First-principles data

HSE06 on r2SCAN geometries predicts that 3C-SiC (space group F-43m) doped with 3.0×10²¹ cm⁻³ Zn occupying 6.25% of the C sites (periodic array of neutral dopants, at the undoped r2SCAN lattice, no spin-orbit coupling) (remark: not checked against measurements; the valence band edge is ill-defined) has a calculated band center of the minority-spin Zn p states within the gap relative to E_VBM of 2.23 eV, a calculated onset of the minority-spin Zn p-derived gap state above the VBM of 2.21 eV, a calculated upper edge of the minority-spin zinc p level in the band gap above the valence-band maximum of 2.26 eV, an occupancy of the minority-spin Zn p-like gap state of 17 % and a minority-spin Zn p gap-level weight on Zn of 28 %.